- β-Mg<sub>2</sub>SiO<sub>4</sub>: r2SCAN formation energy -3.09 eV per atom; vs experimental value: formation enthalpy = -2142 kJ/mol, or -3.1715 eV/atom (β, 298 K, assessed from calorimetry and phase equilibria)
- Pd<sub>3</sub>Fr<sub>2</sub>Te<sub>4</sub> (110) (Fmmm, No. 69), 11.9 Å slab: PBEsol ionization energy 3.43 eV
- InGeS<sub>3</sub>, isolated sheet: TM ionization energy 6.36 eV
- ordered GeSe<sub>0.5</sub>Te<sub>0.5</sub> (Pmc2<sub>1</sub>, No. 26), isolated sheet, 1 monolayer: r2SCAN+rVV10 calculated band gap 1.04 eV
- PdSrSb (11-20) (P-6m2, No. 187), 6.8 Å slab: PBEsol work function 3.86 eV
- Nb4Mo4O19N (I4mm): SCAN density of states within about 0.4 eV of the Fermi level 0.270 states/eV per atom
- RuKO<sub>3</sub> (10-11) (R-3m, No. 166), 8.9 Å slab: r2SCAN mean distance to the nearest neighbour 2.053 Å, distance between the film's outermost nuclei 8.877 Å, shortest distance between two atoms 1.732 Å
- Al<sub>3</sub>RhRu<sub>2</sub> (110) (P4/mmm, No. 123), 4.2 Å slab: HSE06 (remark: doubtful: it includes the strain energy of another functional's geometry) surface energy 2.56 J/m²